Relaxed structures from a DFT study of a Si dangling bond (backed by two O and one Si) near the interface of SiO2 on Si(111)

They can include metastable forms and reference structures, such as a clean host or a free molecule. Learned potentials proposed many of the starting structures, and made any amorphous part.

A reaction's end (H8O85Si182), relaxed in r2SCAN:
275
Lattice="11.5491 0 0 0 13.3358 0 -0.2515 0.7446 30.4363" pbc="T T T"
Si 9.541 3.625 0.549
Si 7.612 0.201 0.635
Si 11.437 0.282 0.681
Si 1.956 3.45 0.723
Si 0.03 6.899 0.725
Si 3.751 6.934 0.733
Si 1.853 10.274 0.706
Si 5.606 10.334 0.68
Si 9.587 10.261 0.659
Si 3.781 0.388 0.765
Si 5.672 3.599 0.802
Si 7.615 6.852 0.84
Si 7.59 9.167 1.336
Si 7.644 2.462 1.379
Si 11.458 2.508 1.425
Si 1.849 12.52 1.42
Si 1.895 5.715 1.477
Si 9.609 5.806 1.475
Si 11.491 9.136 1.475
Si 3.752 9.154 1.511
Si 5.673 12.524 1.493
Si 9.541 12.472 1.466
Si 5.657 5.815 1.57
Si 3.819 2.499 1.737
Si 7.617 9.157 3.74
Si 7.645 2.47 3.773
Si 11.472 2.492 3.806
Si 1.872 5.771 3.841
Si 9.586 5.801 3.831
Si 11.477 9.14 3.827
Si 1.848 12.497 3.797
Si 5.691 12.498 3.848
Si 9.547 12.478 3.821
Si 5.683 5.818 3.902
Si 3.774 9.151 3.856
Si 3.792 2.486 4.028
Si 1.824 1.361 4.649
Si 9.554 1.368 4.6
Si 7.64 4.695 4.591
Si 11.488 4.692 4.641
Si 1.849 8.013 4.603
Si 9.534 8.04 4.585
Si 5.712 8.057 4.621
Si 3.76 11.383 4.624
Si 7.619 11.361 4.594
Si 11.477 11.371 4.599
Si 5.742 1.365 4.665
Si 3.777 4.716 4.72
Si 1.834 1.357 7.008
Si 5.729 1.36 7.01
Si 9.554 1.366 6.964
Si 3.782 4.709 7.047
Si 7.641 4.703 6.953
Si 11.487 4.698 6.99
Si 1.856 8.024 6.958
Si 9.546 8.038 6.959
Si 5.714 8.051 6.979
Si 3.771 11.376 6.986
Si 7.631 11.359 6.959
Si 11.475 11.369 6.96
Si 1.84 10.246 7.745
Si 7.643 0.237 7.768
Si 11.457 0.242 7.782
Si 3.78 0.261 7.782
Si 1.849 3.584 7.788
Si 5.727 3.592 7.764
Si 9.553 3.589 7.75
Si 3.783 6.94 7.773
Si 7.626 6.924 7.765
Si 11.477 6.929 7.753
Si 5.703 10.269 7.768
Si 9.554 10.257 7.761
Si 1.855 3.588 10.135
Si 5.736 3.591 10.11
Si 9.556 3.594 10.1
Si -0.058 6.929 10.114
Si 3.787 6.929 10.12
Si 7.627 6.928 10.133
Si 1.837 10.238 10.101
Si 5.708 10.267 10.127
Si 9.559 10.261 10.13
Si 7.636 13.573 10.121
Si 11.455 13.576 10.142
Si 3.782 0.26 10.15
Si -0.087 2.476 10.891
Si 3.803 2.508 10.894
Si 7.65 2.459 10.891
Si 1.867 5.812 10.913
Si 5.696 5.802 10.915
Si 9.566 5.821 10.882
Si -0.083 9.136 10.942
Si 3.771 9.152 10.882
Si 7.635 9.159 10.918
Si 1.841 12.453 10.883
Si 5.711 12.48 10.937
Si 9.53 12.472 10.964
Si -0.079 2.479 13.235
Si 3.819 2.535 13.242
Si 7.667 2.455 13.241
Si 9.584 5.825 13.229
Si 3.769 9.148 13.223
Si 1.834 12.435 13.228
Si 1.884 5.811 13.276
Si 5.691 5.79 13.276
Si -0.092 9.126 13.32
Si 7.642 9.164 13.282
Si 5.712 12.482 13.305
Si 9.506 12.48 13.341
Si 1.888 1.36 13.846
Si 7.667 4.689 13.941
Si 5.719 1.399 14.03
Si -0.052 4.7 14.022
Si 5.7 8.038 13.961
Si 3.771 11.353 14.029
Si 9.575 1.38 14.128
Si 1.872 8.03 14.06
Si 9.516 8.008 14.125
Si -0.117 11.363 14.07
Si 3.771 4.721 14.193
Si 7.592 11.349 14.2
Si 1.925 1.328 16.13
Si 7.696 4.655 16.256
Si 5.697 8.035 16.28
Si 5.716 1.415 16.375
Si -0.022 4.717 16.369
Si 1.89 8.037 16.417
Si 3.743 11.341 16.377
Si 11.373 11.351 16.428
Si 9.607 1.404 16.525
Si 9.484 7.944 16.517
Si 3.765 4.724 16.643
Si 7.549 11.329 16.628
Si 3.801 13.581 17.04
Si 1.798 3.437 17.141
Si 1.77 10.276 17.104
Si 0.065 13.604 17.079
Si 5.801 3.645 17.172
Si 9.622 3.68 17.246
Si 7.465 6.79 17.161
Si -0.036 6.932 17.174
Si 7.606 13.645 17.187
Si 3.855 7.043 17.323
Si 5.555 10.151 17.29
Si 9.492 10.152 17.315
H 3.75 13.612 18.519
O 1.46 2.963 18.706
O 6.965 6.474 18.727
O 1.657 10.327 18.738
O 0.535 13.748 18.666
O 7.412 0.541 18.813
O 6.149 3.89 18.779
O 9.752 3.924 18.883
O 4.144 7.434 18.929
O 5.234 9.851 18.905
O 9.56 9.914 18.962
Si 0.134 6.859 19.51
Si 1.177 1.61 19.552
Si 6.598 5.181 19.663
H 2.815 4.444 19.778
H 3.428 4.859 19.802
H 1.149 5.872 19.92
Si 4.53 8.726 19.872
O 10.209 6.321 20.032
O 7.988 11.662 20.048
O 0.572 8.322 20.122
Si 9.541 4.841 20.216
Si 1.606 9.582 20.162
Si 8.022 13.268 20.163
O 2.535 1.106 20.267
Si 8.907 10.373 20.37
O 9.527 13.797 20.365
O 7.949 4.88 20.493
O 3.128 9.184 20.536
O 0.119 1.906 20.731
O 5.36 5.425 20.683
O 7.985 9.245 21.064
O 5.525 8.5 21.154
O 1.118 10.679 21.236
O 10.05 10.739 21.429
O 7.185 13.735 21.428
Si 10.622 0.91 21.457
O 4.77 1.391 21.542
O 10.211 4.202 21.522
Si 3.171 1.467 21.7
Si -0.126 11.308 22.033
O -0.169 12.922 21.978
O 2.726 2.963 22.146
Si 6.705 9.183 22.057
Si 5.215 5.542 22.289
Si 6.028 0.879 22.402
O 1.396 6.816 22.588
O 6.304 10.665 22.58
O 9.998 1.821 22.652
O 6.661 6.127 22.692
O 3.952 6.462 22.755
O 2.651 13.774 22.849
Si 10.452 3.377 22.876
H 0.604 7.207 22.962
O 5.135 4.126 23.066
O 6.629 2.031 23.347
O 0.439 3.415 23.287
O 5.56 13.011 23.346
Si 2.009 3.389 23.542
O 7.083 8.448 23.474
Si 2.567 6.348 23.611
O -0.009 10.84 23.562
Si 6.037 11.58 23.884
Si 7.021 6.93 24.031
Si 6.013 3.287 24.129
O 9.704 4.078 24.109
O 2.473 4.814 24.08
Si 2.281 0.705 24.413
O 2.379 2.293 24.672
O 8.419 6.371 24.657
O 0.756 13.612 24.678
O 7.235 4.082 24.794
O 4.824 11.035 24.796
O 7.341 11.748 24.845
O 2.299 10.868 24.936
H 9.867 13.072 24.859
O 2.388 7.161 25.01
Si 0.716 10.581 24.969
Si 8.648 4.799 25.063
O 5.783 6.635 25.058
O 5.048 2.839 25.344
O 0.574 9.02 25.304
O 3.311 13.234 25.361
Si 3.547 11.647 25.578
Si 11.11 13.064 25.625
Si 1.478 7.94 26.094
O 0.024 11.558 26.057
Si 7.547 11.979 26.438
O 9.096 4.671 26.612
Si 5.726 6.265 26.641
O 7.532 13.548 26.82
Si 5.09 3.241 26.911
O 8.948 11.296 26.885
O 10.929 13.981 26.932
O 5.794 4.699 27.021
O 0.357 7.123 26.959
O 7.038 7.02 27.161
O 2.479 8.604 27.185
O 3.762 11.422 27.17
O 4.357 6.789 27.286
O 6.371 11.262 27.254
O 3.625 3.303 27.564
O 5.912 2.116 27.718
O 8.476 2.429 27.797
O 10.932 3.162 27.799
O 10.639 9.37 27.788
Si 7.307 1.351 27.945
O 1.556 1.761 27.91
Si 9.418 3.723 27.885
Si -0.044 1.663 28.031
Si 3.764 8.086 28.024
O 4.911 9.218 28.029
Si 5.026 10.827 27.994
O 9.474 7.049 28.086
Si 10.915 7.782 28.069
Si 9.317 10.272 28.079
O 8.074 9.237 28.244
Si 7.976 7.624 28.291
Si 2.685 2.624 28.677
O 9.219 4.448 29.325
O 7.326 0.721 29.432
O 9.476 11.11 29.448
O 11.071 1.079 29.474
O 0.021 7.607 29.528
O 3.367 7.696 29.528
O 5.073 11.356 29.51
O 3.516 1.57 29.599
O 1.987 3.806 29.563
H 1.619 10.971 29.65
O 7.282 7.216 29.674
H 5.255 4.364 29.757

A reaction's end (H8O85Si182), relaxed in r2SCAN:
275
Lattice="11.5491 0 0 0 13.3358 0 -0.2515 0.7446 30.4363" pbc="T T T"
Si 9.542 3.624 0.548
Si 7.613 0.2 0.634
Si 11.438 0.281 0.68
Si 1.957 3.449 0.721
Si 0.031 6.898 0.723
Si 3.751 6.933 0.731
Si 1.853 10.274 0.705
Si 5.606 10.334 0.679
Si 9.588 10.261 0.657
Si 3.782 0.388 0.763
Si 5.673 3.599 0.801
Si 7.616 6.852 0.839
Si 7.59 9.167 1.334
Si 7.645 2.462 1.378
Si 11.459 2.507 1.424
Si 1.849 12.519 1.419
Si 1.895 5.714 1.476
Si 9.61 5.805 1.474
Si 11.492 9.136 1.474
Si 3.752 9.154 1.51
Si 5.674 12.523 1.492
Si 9.542 12.471 1.465
Si 5.657 5.815 1.569
Si 3.819 2.498 1.736
Si 7.618 9.157 3.739
Si 7.646 2.47 3.771
Si 11.472 2.492 3.804
Si 1.873 5.77 3.84
Si 9.586 5.801 3.83
Si 11.478 9.14 3.826
Si 1.849 12.496 3.796
Si 5.692 12.497 3.847
Si 9.548 12.478 3.82
Si 5.684 5.818 3.901
Si 3.774 9.151 3.855
Si 3.792 2.485 4.027
Si 1.825 1.361 4.647
Si 9.555 1.367 4.599
Si 7.64 4.694 4.589
Si 11.489 4.692 4.639
Si 1.85 8.013 4.601
Si 9.534 8.04 4.584
Si 5.712 8.056 4.62
Si 3.761 11.382 4.623
Si 7.62 11.361 4.593
Si 11.478 11.371 4.598
Si 5.743 1.365 4.663
Si 3.778 4.716 4.719
Si 1.835 1.356 7.007
Si 5.73 1.36 7.009
Si 9.555 1.366 6.963
Si 3.782 4.709 7.046
Si 7.641 4.702 6.952
Si 11.487 4.698 6.989
Si 1.856 8.023 6.957
Si 9.546 8.037 6.958
Si 5.714 8.05 6.978
Si 3.771 11.376 6.984
Si 7.632 11.359 6.958
Si 11.475 11.368 6.958
Si 9.553 3.589 7.749
Si 1.84 10.245 7.744
Si 7.644 0.237 7.767
Si 11.457 0.242 7.781
Si 3.781 0.261 7.781
Si 1.849 3.584 7.786
Si 5.727 3.591 7.763
Si 3.784 6.94 7.771
Si 7.627 6.924 7.764
Si 11.477 6.928 7.752
Si 5.703 10.269 7.767
Si 9.555 10.257 7.76
Si 3.783 0.26 10.149
Si 1.855 3.587 10.134
Si 5.736 3.591 10.109
Si 9.556 3.594 10.099
Si -0.057 6.929 10.113
Si 3.787 6.928 10.119
Si 7.628 6.928 10.132
Si 1.837 10.237 10.1
Si 5.709 10.266 10.126
Si 9.56 10.261 10.129
Si 7.637 13.573 10.12
Si 11.455 13.576 10.141
Si -0.086 2.476 10.89
Si 3.804 2.508 10.893
Si 7.651 2.459 10.89
Si 1.867 5.812 10.912
Si 5.697 5.802 10.913
Si 9.566 5.821 10.881
Si -0.082 9.135 10.941
Si 3.772 9.151 10.881
Si 7.636 9.159 10.917
Si 1.842 12.453 10.881
Si 5.712 12.48 10.936
Si 9.531 12.471 10.963
Si -0.078 2.478 13.234
Si 3.82 2.534 13.241
Si 7.668 2.455 13.239
Si 9.585 5.825 13.228
Si 3.77 9.148 13.222
Si 1.835 12.434 13.227
Si 1.884 5.811 13.275
Si 5.692 5.79 13.275
Si -0.091 9.125 13.319
Si 7.642 9.163 13.281
Si 5.712 12.482 13.304
Si 9.507 12.48 13.34
Si 1.888 1.359 13.845
Si 7.668 4.689 13.94
Si 5.72 1.399 14.029
Si -0.051 4.7 14.02
Si 5.7 8.037 13.959
Si 3.772 11.353 14.028
Si 9.576 1.38 14.127
Si 1.873 8.03 14.059
Si 9.517 8.007 14.123
Si -0.116 11.362 14.069
Si 3.772 4.72 14.192
Si 7.593 11.349 14.199
Si 1.926 1.328 16.129
Si 7.697 4.654 16.255
Si 5.698 8.035 16.279
Si 5.717 1.414 16.374
Si -0.021 4.716 16.367
Si 1.891 8.036 16.416
Si 3.744 11.341 16.376
Si 11.374 11.35 16.427
Si 9.608 1.403 16.524
Si 9.485 7.943 16.516
Si 3.766 4.723 16.642
Si 7.55 11.329 16.627
Si 3.802 13.58 17.039
Si 1.798 3.436 17.14
Si 1.771 10.275 17.103
Si 0.066 13.603 17.078
Si 5.801 3.645 17.171
Si 9.623 3.679 17.244
Si 7.466 6.789 17.16
Si -0.035 6.931 17.173
Si 7.606 13.645 17.186
Si 3.856 7.042 17.321
Si 5.556 10.15 17.289
Si 9.493 10.152 17.314
H 3.751 13.61 18.518
O 1.459 2.962 18.704
O 6.966 6.474 18.726
O 1.658 10.325 18.736
O 0.536 13.747 18.665
O 7.413 0.54 18.812
O 6.15 3.89 18.778
O 9.753 3.923 18.882
O 4.145 7.433 18.927
O 5.235 9.85 18.903
O 9.561 9.914 18.961
Si 0.136 6.858 19.509
Si 1.177 1.609 19.551
Si 6.599 5.181 19.662
H 2.811 4.446 19.78
H 3.433 4.849 19.802
H 1.151 5.87 19.919
Si 4.532 8.725 19.871
O 10.211 6.319 20.031
O 7.988 11.661 20.046
O 0.574 8.32 20.121
Si 9.542 4.84 20.215
Si 1.607 9.581 20.161
Si 8.023 13.266 20.162
O 2.536 1.106 20.265
Si 8.908 10.372 20.368
O 9.528 13.794 20.364
O 7.95 4.879 20.492
O 3.129 9.184 20.535
O 0.12 1.905 20.729
O 5.36 5.423 20.682
O 7.987 9.244 21.063
O 5.527 8.499 21.153
O 1.119 10.678 21.234
O 10.051 10.739 21.428
O 7.186 13.734 21.427
Si 10.623 0.909 21.456
O 4.77 1.391 21.541
O 10.211 4.201 21.52
Si 3.171 1.467 21.698
Si -0.125 11.307 22.032
O -0.168 12.921 21.977
O 2.727 2.962 22.145
Si 6.707 9.182 22.055
Si 5.216 5.541 22.288
Si 6.029 0.878 22.401
O 1.397 6.816 22.588
O 6.306 10.664 22.579
O 9.999 1.82 22.651
O 6.662 6.126 22.691
O 3.953 6.46 22.755
O 2.652 13.774 22.847
Si 10.453 3.375 22.875
H 0.608 7.215 22.962
O 5.136 4.125 23.066
O 6.63 2.029 23.346
O 0.44 3.412 23.286
O 5.56 13.01 23.344
Si 2.01 3.388 23.541
O 7.084 8.447 23.473
Si 2.567 6.348 23.61
O -0.007 10.839 23.56
Si 6.038 11.579 23.883
Si 7.022 6.929 24.029
Si 6.014 3.286 24.128
O 9.706 4.077 24.108
O 2.473 4.813 24.079
Si 2.282 0.704 24.412
O 2.381 2.293 24.671
O 8.42 6.37 24.656
O 0.757 13.612 24.677
O 7.236 4.081 24.794
O 4.825 11.034 24.795
O 7.342 11.747 24.844
O 2.3 10.867 24.934
H 9.868 13.072 24.857
O 2.389 7.16 25.01
Si 0.717 10.58 24.968
Si 8.649 4.798 25.062
O 5.784 6.634 25.057
O 5.049 2.837 25.343
O 0.575 9.019 25.302
O 3.312 13.233 25.359
Si 3.549 11.646 25.577
Si 11.111 13.063 25.624
Si 1.479 7.94 26.093
O 0.025 11.557 26.056
Si 7.548 11.978 26.437
O 9.097 4.67 26.61
Si 5.726 6.264 26.64
O 7.533 13.548 26.818
Si 5.091 3.24 26.91
O 8.949 11.295 26.883
O 10.93 13.98 26.931
O 5.795 4.698 27.02
O 0.358 7.123 26.958
O 7.039 7.019 27.159
O 2.48 8.603 27.184
O 3.763 11.421 27.168
O 4.358 6.789 27.285
O 6.372 11.262 27.252
O 3.626 3.302 27.563
O 5.912 2.116 27.717
O 8.477 2.428 27.796
O 10.933 3.161 27.797
O 10.64 9.37 27.786
Si 7.308 1.35 27.944
O 1.557 1.76 27.908
Si 9.42 3.722 27.884
Si -0.043 1.661 28.03
Si 3.765 8.086 28.023
O 4.912 9.217 28.027
Si 5.027 10.826 27.993
O 9.475 7.048 28.084
Si 10.916 7.781 28.068
Si 9.318 10.271 28.078
O 8.075 9.236 28.242
Si 7.976 7.623 28.289
Si 2.686 2.624 28.676
O 9.22 4.447 29.323
O 7.327 0.72 29.431
O 9.477 11.109 29.447
O 11.072 1.078 29.473
O 0.022 7.607 29.527
O 3.368 7.695 29.526
O 5.074 11.356 29.509
O 3.517 1.569 29.598
O 1.987 3.805 29.562
H 1.62 10.97 29.648
O 7.282 7.215 29.673
H 5.255 4.363 29.755

A reaction's end (H8O85Si182), relaxed in r2SCAN:
275
Lattice="11.5491 0 0 0 13.3358 0 -0.2515 0.7446 30.4363" pbc="T T T"
Si 9.541 3.621 0.549
Si 7.609 0.196 0.636
Si 11.436 0.285 0.686
Si 1.954 3.45 0.723
Si 0.03 6.899 0.729
Si 3.75 6.931 0.735
Si 1.851 10.275 0.708
Si 5.606 10.332 0.686
Si 9.588 10.258 0.663
Si 3.778 0.389 0.765
Si 5.671 3.599 0.801
Si 7.614 6.85 0.836
Si 7.59 9.165 1.338
Si 7.643 2.461 1.376
Si 11.457 2.509 1.43
Si 1.847 12.521 1.421
Si 1.894 5.714 1.481
Si 9.608 5.805 1.473
Si 11.491 9.136 1.481
Si 3.75 9.153 1.512
Si 5.67 12.524 1.494
Si 9.54 12.471 1.467
Si 5.657 5.815 1.57
Si 3.817 2.5 1.736
Si 7.615 9.16 3.742
Si 7.642 2.474 3.771
Si 11.47 2.498 3.809
Si 1.87 5.775 3.844
Si 9.584 5.805 3.83
Si 11.476 9.144 3.832
Si 1.845 12.502 3.798
Si 5.687 12.502 3.849
Si 9.545 12.482 3.821
Si 5.682 5.822 3.902
Si 3.771 9.155 3.857
Si 3.789 2.49 4.027
Si 1.822 1.366 4.649
Si 9.551 1.373 4.599
Si 7.638 4.698 4.59
Si 11.485 4.698 4.643
Si 1.847 8.018 4.606
Si 9.532 8.044 4.587
Si 5.709 8.06 4.622
Si 3.756 11.388 4.623
Si 7.616 11.366 4.592
Si 11.474 11.377 4.6
Si 5.74 1.371 4.664
Si 3.775 4.721 4.721
Si 1.831 1.366 7.008
Si 5.726 1.369 7.009
Si 9.551 1.375 6.963
Si 3.779 4.717 7.048
Si 7.638 4.71 6.953
Si 11.483 4.707 6.991
Si 1.853 8.032 6.961
Si 9.543 8.045 6.961
Si 5.71 8.057 6.98
Si 3.766 11.385 6.983
Si 7.627 11.368 6.956
Si 11.47 11.378 6.959
Si 9.549 3.597 7.75
Si 1.835 10.256 7.744
Si 7.64 0.246 7.766
Si 3.776 0.27 7.782
Si 11.453 0.252 7.782
Si 1.845 3.593 7.789
Si 5.723 3.6 7.764
Si 3.78 6.947 7.775
Si 7.623 6.931 7.766
Si 11.474 6.937 7.755
Si 5.697 10.279 7.762
Si 9.55 10.266 7.759
Si 3.777 0.274 10.15
Si 7.633 0.25 10.118
Si 11.45 0.254 10.142
Si 1.85 3.6 10.137
Si 5.731 3.603 10.11
Si 9.552 3.606 10.099
Si -0.06 6.94 10.116
Si 3.782 6.939 10.123
Si 7.624 6.938 10.135
Si 1.83 10.252 10.099
Si 5.7 10.281 10.119
Si 9.553 10.274 10.127
Si 3.799 2.522 10.895
Si 7.646 2.472 10.89
Si 11.457 2.49 10.893
Si 1.863 5.823 10.92
Si 5.692 5.813 10.917
Si 9.564 5.831 10.884
Si -0.089 9.149 10.939
Si 3.764 9.166 10.875
Si 7.625 9.173 10.906
Si 1.836 12.468 10.884
Si 5.707 12.494 10.932
Si 9.526 12.484 10.962
Si -0.085 2.495 13.238
Si 7.662 2.471 13.24
Si 3.815 2.551 13.244
Si 9.585 5.837 13.231
Si 3.76 9.167 13.214
Si 1.829 12.455 13.231
Si 1.879 5.825 13.286
Si 5.688 5.803 13.279
Si -0.1 9.142 13.315
Si 7.627 9.182 13.266
Si 5.708 12.5 13.299
Si 9.502 12.495 13.338
Si 1.882 1.38 13.852
Si 7.667 4.705 13.941
Si 5.688 8.055 13.949
Si 5.715 1.415 14.029
Si -0.053 4.711 14.04
Si 3.769 11.372 14.021
Si 9.568 1.395 14.128
Si 1.866 8.049 14.054
Si 9.498 8.027 14.101
Si 11.427 11.379 14.068
Si 3.769 4.734 14.201
Si 7.587 11.364 14.192
Si 1.916 1.36 16.136
Si 7.701 4.673 16.256
Si 5.669 8.056 16.266
Si 5.709 1.431 16.374
Si -0.017 4.733 16.394
Si 1.872 8.062 16.409
Si 3.743 11.366 16.366
Si 11.368 11.37 16.426
Si 9.595 1.42 16.526
Si 9.44 7.974 16.483
Si 7.542 11.345 16.619
Si 3.774 4.74 16.658
Si 3.791 13.603 17.038
Si 7.431 6.809 17.148
Si -0.084 6.979 17.12
Si 1.773 10.306 17.095
Si 0.055 13.626 17.071
Si 1.812 3.458 17.184
Si 5.815 3.658 17.176
Si 7.593 13.656 17.186
Si 9.622 3.692 17.259
Si 3.834 7.061 17.322
Si 5.549 10.168 17.284
Si 9.483 10.17 17.304
H 3.744 13.631 18.518
O 6.91 6.503 18.709
O 1.696 10.382 18.729
O 0.528 13.774 18.654
O 7.393 0.527 18.814
O 1.537 2.971 18.759
O 6.201 3.889 18.777
O 9.754 3.911 18.901
O 4.13 7.454 18.923
O 5.238 9.864 18.899
O 9.554 9.908 18.948
Si 0.19 6.93 19.424
Si 1.181 1.606 19.569
H 1.366 6.069 19.637
Si 6.598 5.202 19.657
Si 4.532 8.74 19.865
O 7.973 11.639 20.042
O 10.37 6.263 20.061
O 0.564 8.39 20.081
Si 1.622 9.628 20.148
Si 9.576 4.845 20.229
Si 8.019 13.245 20.153
O 2.503 1.032 20.299
O 9.535 13.754 20.327
Si 8.909 10.361 20.362
O 7.98 4.981 20.465
O 3.135 9.21 20.535
O 0.097 1.903 20.725
O 5.331 5.38 20.665
H 1.495 4.397 21.021
O 5.53 8.496 21.141
O 7.998 9.227 21.063
O 1.134 10.716 21.228
Si 10.601 0.892 21.439
H 1.11 4.931 21.353
O 10.059 10.736 21.412
O 7.211 13.718 21.434
O 4.769 1.312 21.517
O 10.153 4.176 21.564
Si 3.174 1.389 21.715
Si -0.123 11.31 22.03
O -0.179 12.923 21.99
Si 6.714 9.165 22.051
O 2.75 2.887 22.163
Si 5.184 5.516 22.272
Si 6.035 0.848 22.394
O 9.926 1.779 22.622
O 1.386 6.952 22.616
O 6.316 10.643 22.587
O 6.629 6.104 22.675
O 3.924 6.437 22.741
Si 10.418 3.315 22.891
O 2.671 13.716 22.886
H 0.662 7.435 23.022
O 5.102 4.113 23.072
O 6.606 2.023 23.326
O 0.409 3.254 23.288
O 5.581 12.99 23.356
Si 1.982 3.338 23.524
O 7.089 8.416 23.46
Si 2.536 6.355 23.597
O 0 10.818 23.552
Si 6.049 11.556 23.892
O 2.361 4.809 23.996
Si 7.015 6.898 24.012
Si 5.994 3.272 24.122
O 9.715 4.018 24.149
Si 2.299 0.688 24.444
O 8.418 6.334 24.626
O 2.396 2.282 24.681
O 0.774 13.596 24.709
O 7.226 4.061 24.776
O 4.833 11.019 24.804
O 2.307 10.871 24.932
O 7.353 11.722 24.853
H 9.88 13.063 24.861
O 2.404 7.11 25.035
Si 0.728 10.564 24.96
Si 8.64 4.769 25.061
O 5.787 6.614 25.055
O 5.046 2.822 25.349
O 0.607 8.996 25.283
O 3.331 13.226 25.397
Si 3.559 11.633 25.589
Si 11.118 13.042 25.637
Si 1.495 7.919 26.098
O 0.023 11.527 26.051
Si 7.552 11.967 26.444
O 9.068 4.663 26.617
Si 5.738 6.251 26.639
O 7.527 13.539 26.819
Si 5.09 3.23 26.913
O 8.956 11.296 26.894
O 5.805 4.684 27.018
O 0.366 7.118 26.966
O 10.932 13.949 26.951
O 7.053 7.008 27.152
O 2.497 8.591 27.182
O 3.765 11.391 27.178
O 4.374 6.776 27.295
O 6.377 11.25 27.261
O 3.626 3.304 27.567
O 5.905 2.103 27.723
O 8.47 2.417 27.806
O 10.922 3.15 27.777
O 10.646 9.364 27.784
Si 7.301 1.337 27.948
O 1.553 1.763 27.906
Si 9.41 3.712 27.883
Si -0.047 1.656 28.03
Si 3.777 8.072 28.03
O 4.927 9.201 28.046
Si 5.035 10.811 28.003
O 9.483 7.042 28.09
Si 10.923 7.778 28.073
Si 9.325 10.264 28.082
O 8.083 9.228 28.24
Si 7.983 7.616 28.287
Si 2.681 2.625 28.676
O 9.225 4.438 29.325
O 7.321 14.042 29.434
O 11.071 1.091 29.48
O 0.027 7.611 29.533
O 3.366 7.683 29.53
O 9.484 11.098 29.453
O 5.077 11.351 29.515
O 3.51 1.57 29.6
O 1.981 3.807 29.563
O 7.282 7.212 29.67
H 1.615 10.971 29.652
H 5.252 4.366 29.756
